DFT results

When orthorhombic Ru6Al5P [Immm] is calculated with DFT-HSE06, the theoretical E_g is 0.0 eV.